Computed values

HSE gives GaO2Tl (Ima2) a theoretical Eg (direct) of 3.39 eV.
r2SCAN+U+rVV10 fit to orders gives Cl4FeRb2 (I4/mmm) a magnon bandwidth from energy mapping of 21 meV, a Curie-Weiss temperature from energy mapping of -174 K and a magnon speed from a fit to the energies of magnetic configurations of 11.2 km s⁻¹.
r²SCAN gives AgCoTiS4 (Imma) a ΔHf of -0.80 eV/atom.
HSE predicts that HRbS (P4/nmm) has a theoretical Eg (direct) of 4.37 eV.